With r2SCAN+rVV10, we obtain for downeyite (SeO2) (non-spin-polarized) an energy of formation of -0.75 eV per atom. When SeO2 (P42/mbc) is measured, the formation enthalpy is -225.35 kJ/mol (298 K). Calculations on Sb2F5 [Cmmm, no. 65] with r2SCAN+rVV10 yield a density of 3.84 g/cm³, an energy above competing phases of 333 meV/atom, a cohesive energy of 3.49 eV/atom and a states at Fermi level of 0.13 per eV per atom. Calculations on chalcopyrite NaPN2 with DFT-r2SCAN yield a shear modulus of 93 GPa and a Young's modulus of 229 GPa. With DFT-r2SCAN, we obtain for KW4O12 [Im-3m, no. 229] a volume of 13.2 Å³ per atom. With r2SCAN+rVV10, we obtain for HgNbSe3 [C2, no. 5] a largest atomic moment of 0.51 μB, a magnetisation of 0.00 T and a lead of parallel spins over the best other order of -11 meV per magnetic atom. Calculations on Ti3CTe [Cmcm, no. 63] with r2SCAN+rVV10 yield an energy of formation of -0.80 eV per atom. With r2SCAN+rVV10, we obtain for PbIn2Te4 [P4/nbm] a bulk modulus of 30 GPa. With DFT-r2SCAN, we obtain for Fe6PdCuAl8 [P4/mmm] a volume of 13.0 Å³ per atom. Calculations on Cu2ScAlO4 [C2/m, no. 12] with DFT-r2SCAN yield a density of 4.82 g/cm³, an energy above competing phases of 61 meV/atom and a cohesive energy of 5.73 eV/atom. With r2SCAN+U, we obtain for TiTa3O6 [P6322] (remark: the magnetic order is undecided) a net moment of 0.10 μB per atom. Calculations on Sr2YBiSe5 [P-1] with DFT-r2SCAN yield a density of 5.08 g/cm³, an energy above competing phases of 17 meV/atom and a cohesive energy of 4.29 eV/atom. With DFT-r2SCAN, we obtain for Sr3Zr2O7 [I4/mmm, no. 139] a net moment of 0.00 μB per atom. With r2SCAN+rVV10, we obtain for Ag2ZnSb [Pnma] a net moment of 0.00 μB per atom. Calculations on ZrNb3Mn4Si4 [P-62m, no. 189] with DFT (LDA) yield a bulk modulus of 220 GPa. With DFT-r2SCAN, we obtain for Sc2Se3 [Fddd, no. 70] an energy of formation of -1.97 eV per atom. Calculations on Co6RhPd [Fm-3m, no. 225] with DFT-r2SCAN yield a shear modulus of 89 GPa and a Young's modulus of 234 GPa. Calculations on Co7P25 [R-3, no. 148] with DFT-r2SCAN yield a volume of 14.5 Å³ per atom. With DFT-r2SCAN, we obtain for Zr7NbCoPd8Pb8 [R3m, no. 160] a density of 10.23 g/cm³, a cohesive energy of 4.74 eV/atom and a states at Fermi level of 0.298 per eV per atom. With DFT-r2SCAN, we obtain for Sc3BeC2H2F [P6_3mc, no. 186] a net moment of 0.00 μB per atom. With DFT-r2SCAN, we obtain for HfCuAg2 [P4mm, no. 99] a volume of 17.0 Å³ per atom. Calculations on Ti2MoC3 [Pnma, no. 62] with DFT-r2SCAN yield an energy of formation of -0.68 eV per atom. With DFT-r2SCAN, we obtain for TiVRu4Ge2 [R-3m, no. 166] a bulk modulus of 251 GPa. With DFT-r2SCAN, we obtain for SrCa2In2N4 [P2_1/m, no. 11] an energy of formation of -0.67 eV per atom. Calculations on NaCo2F6 [P312, no. 149] with r2SCAN+U yield a volume of 12.7 Å³ per atom. Calculations on Sr5GeAs2 [P2_1/c, no. 14] with DFT-r2SCAN yield a density of 4.14 g/cm³, an energy above competing phases of 38 meV/atom and a cohesive energy of 3.37 eV/atom. Calculations on the (2 0 1) surface plane of FeTe2 [Pnma, no. 62] (non-spin-polarized) with r2SCAN+rVV10 yield a surface energy of 1.01 J/m². Calculations on SrAu2O4 [I4_1/a, no. 88] with r2SCAN+rVV10 yield a net moment of 0.00 μB per atom. With r2SCANh, we obtain for Zn2HfSnW2O12 [Pnc2, no. 30] a computed least direct gap of 4.58 eV, a computed band gap with spin-orbit coupling of 4.53 eV, a density of 8.06 g/cm³ and an energy above competing phases of 22 meV/atom. Calculations on ScVCoB6 [Pbam, no. 55] with DFT-r2SCAN yield an energy of formation of -0.70 eV per atom. Calculations on YMgCu4 [P6_3mc, no. 186] with DFT-r2SCAN yield a bulk modulus of 102 GPa. Calculations on Hf2CuSi3 [Imma, no. 74] with DFT-r2SCAN yield a net moment of 0.00 μB per atom. Calculations on NiBBi [P-1, no. 2] with r2SCAN+rVV10 yield a density of 9.53 g/cm³, an energy above competing phases of 101 meV/atom, a cohesive energy of 4.66 eV/atom and a states at Fermi level of 0.36 per eV per atom.